| compound | symmetry | method | result |
|---|---|---|---|
| La3NiPd4 | P-6 | r²SCAN | D_calc 8.59 g cm⁻³; energy relative to competing phases 37 meV/atom; atomisation energy per atom 4.84 eV atom⁻¹; density of states at the Fermi level 0.42 per eV per atom |
| Sr2Sb2O2Se3 | C2/c | r2SCAN+rVV10 with independent particles and HSE06's gap | ε_∞ (IPA) 9.18; difference in optical absorption threshold between polarizations 0.81 eV; maximum theoretical power conversion efficiency (PCE) of a solar absorber layer 500 nm thick 26.4 %; α at λ = 589 nm 6.33 per μm |
| wolframite-type scandium orthotantalate | - | r²SCAN | high-frequency dielectric constant ε_∞ (r2SCAN) 4.66 |
| HgZnSiTe4 | I-4 | HSE06 with spin-orbit coupling | theoretical bandgap 1.30 eV |
| Co3PtN | Pm-3m | phonons alone in PBEsol, with the spins held in order, at 300 K | phonon contribution to the electrical resistivity at 300 K 20.08 μΩ cm; electron MFP for e-ph scattering ℓ_e-ph(300 K) 8.9 nm |
| infinite-layer SrFeO2 | - | r²SCAN | electron band mass 0.36 m0 |
| ScTeI | Pmmn | r2SCAN, averaged at 300 K | average hole effective mass 0.40 m0 |
| PaPS | Pca2_1 | r²SCAN | E_form -1.42 eV atom⁻¹ |
| BaCaTi2O6 | Pmc21 | r²SCAN | theoretical bandgap 2.76 eV |
| CaRhAsF | P4/nmm | r2SCAN, from the Fermi surface | average plasma frequency ω_p 3.22 eV |
| HfTi2Se3S3 | R3 | an independent-particle absorption spectrum (r2SCAN+D4, shifted to HSE06's gap) | ε_∞ (IPA) 13.24; difference in optical absorption threshold between polarizations 0.46 eV; α at λ = 1550 nm 0.00 per μm; theoretical absorption onset relative to the band gap 0.51 eV |
| Nb3TeCl7 | P3m1 | HSE | theoretical minimum vertical gap between the valence and conduction bands 1.58 eV |
| LaAuGe | P6_3mc | r2SCAN+rVV10 | E_form -0.97 eV atom⁻¹ |
| ScMoC2 | P6_3/mmc | PET-OMAD, harmonic (on a structure that the potential relaxed and DFT didn't) | minimum optical mode frequency at Γ from a machine-learning force field (MLFF, imaginary modes negative) 134 cm^-1; highest zone-centre mode wavenumber from an ML force field neglecting LO/TO splitting 700 cm^-1; MLIP-predicted frequency of the softest cell-doubling mode (negative for an unstable mode) 78 cm^-1; most negative phonon frequency (MLIP, 0 if no imaginary modes) 0 cm^-1; MLIP maximum phonon frequency 700 cm^-1; average phonon frequency from a machine-learning interatomic potential 423 cm^-1 |
| FeNbN2 | P63/mmc | r²SCAN | theoretical bandgap 0.00 eV |
| MoTcRh2 | Pmm2 | r²SCAN | atomic volume 14.1 A^3/atom |